DFT results

crystal & space group & method & remark & average electron effective mass [m₀] \\
\hline
KCsLiVTe₄ & I-4, No. 82 & PBEsol & - & 1.14 \\
CdSiGeO5 & C2/c & r2SCAN & - & 0.32 \\
intermetallic SrCaAuBi & F-43m, No. 216 & rSCAN & doubtful & 0.31 \\
SrCaLaTaO6 & Cm & r2SCAN & - & 0.89 \\
Mg2Cd4S5Se & Pmm2 & r2SCAN & - & 0.27 \\
Ba₂GaO₃Cl & P4/nmm, No. 129 & r2SCAN & - & 0.39 \\
KLi₂SbSeS₃ & Cm, No. 8 & PBEsol & - & 0.60 \\
cesium rubidium selenide (Cs₃RbSe₂) & P-4m2, No. 115 & AK13 & - & 1.03 \\
sodium scandium hydride (NaScH₄) & Cmcm, No. 63 & PBEsol & - & 0.92 \\
Be8Se7O & P3m1 & HSE06 & - & 0.38 \\
zinc gallium scandium oxide (Zn₂Ga₃ScO₈) & R-3m, No. 166 & LDA & - & 0.26 \\
mercury zinc sulfide (HgZnS₂) & P3m1, No. 156 & PBEsol & doubtful: the gap is so narrow that the bands may be inverted & 0.05 \\
Ga₅Al₂PAs₆ & R3m, No. 160 & LDA & - & 0.05 \\
cesium rubidium oxide (CsRbO) & F-43m, No. 216 & HSE06 & - & 0.36 \\
Sc₂O₂Se & P-3m1, No. 164 & r2SCAN & - & 0.77 \\
Rh4As4Se3S & R3 & PBEsol & - & 0.42 \\
potassium sodium antimonide (K₂NaSb) & F-43m, No. 216 & mBEEF & - & 0.16 \\
lutetium scandium aluminum oxide (LuSc₂AlO₆) & R3, No. 146 & WC & - & 1.83 \\
MgCd3Se2Te2 & Cmm2 & TASK & - & 0.18 \\
PdO₂ (palladium(IV) oxide) & R-3m, No. 166 & rVV10 & - & 0.78 \\
Ag₂LiAsTe₄ & I-4, No. 82 & HISS+SOC & - & 0.36 \\
BaSrMg3O5 & Imm2 & PBEsol & - & 0.42 \\
K₂O (dipotassium monoxide) & Pnma, No. 62 & PBEsol & - & 0.38 \\
K2CdCl2Br2 & I4/mmm & WC & - & 0.46 \\
calcium indium aluminum selenide (CaInAlSe₄) & I-4, No. 82 & r2SCAN & - & 0.33 \\
GaAlBP₃ & Imm2, No. 44 & r2SCAN & - & 0.35 \\
Sr₃Se₂Te & P-3m1, No. 164 & GLLB-SC & - & 0.40 \\
CaSc₂O₄ (calcium scandium oxide) & Cmcm, No. 63 & r2SCAN & - & 0.88 \\
NaLi5Cl3Br3 & P1 & PBEsol & - & 0.45 \\
Ga₃AlAs₃Sb & Amm2, No. 38 & r2SCAN & - & 0.10 \\
YCuOS & R-3m, No. 166 & PBEsol & doubtful & 0.95 \\
BaSnSb₂O₈ & P-3m1, No. 164 & r2SCAN & - & 0.37 \\